Computed values

- KBICl3 in Cm: evGW0 from r2SCAN minimum direct band gap (evGW0) 7.77 eV
- TiNiGe (titanium nickel germanide) in Pnma, compare: structure: PBEsol DFT energy gap at the PBEsol level 0.00 eV
- BaMgSi (barium magnesium silicide) in P4/nmm, (001)-oriented surface: r2SCAN+rVV10 work function φ 1.73 eV
- ThIrGe3 (thorium iridium germanide) in I4mm: r2SCAN net magnetic moment μ 0.00 μB/atom
- Er2FeSi2 (erbium iron silicide) in C2/m, (20-1)-oriented surface: RPBE RPBE adsorption energy of H -0.30 eV, energy of adsorption of CH3 (GGA-RPBE) 0.47 eV, DFT-RPBE adsorption energy of atomic hydrogen minus that of CH3 -0.77 eV
- 60 nm of Ge with 1×10²⁰ cm⁻³ As on 1×10¹⁷ cm⁻³ Ga, after 0.004 s at 700 °C: r2SCAN solubilities by mass action, with pair-diffusion equations electrically active surface concentration 1.85 10¹⁹ cm⁻³
- ThNi2Ge2 (thorium nickel germanide) in I4/mmm: r2SCAN+rVV10 V/N 16.6 Å3/atom
- Pt2O3F2 in I41, no spin: r2SCAN crystallographic density D_x 7.64 g/cm^3, cohesive energy of the solid 3.94 eV/atom
- SrPd3O4 (strontium palladium oxide) in Pm-3n, (211)-oriented surface: r2SCAN+rVV10 γ_surf 1.61 J m-2
- Ta2SiO7(20-1) slab in C2: band alignment in G0W0 (on r2SCAN's bands) ionization energy (G0W0) 8.65 eV, G0W0 electron affinity of the most stable surface 3.58 eV
- TiIrGe (titanium iridium germanide) in Pnma: r2SCAN net magnetic moment μ 0.00 μB/atom
- Ce2N2Te in I4/mmm: r2SCAN ΔE_f -1.79 eV/atom
- Na-doped SnSe (10^19 cm⁻³) grown at 700 °C with an anion share of 1: r2SCAN (remark: in holes, at the solubility limit) log₁₀ of the upper limit on doping in cm⁻³ 20.68
- KSc2F7 (potassium scandium fluoride) in Cmmm, (110)-oriented surface: r2SCAN VBM depth below vacuum 9.04 eV
- NH4Ge3O8B in P-1: HSE06 computed band-gap energy 5.30 eV
- Ca-Pt compound CaPt in Pm-3m: r2SCAN+rVV10 ΔE_f -0.89 eV/atom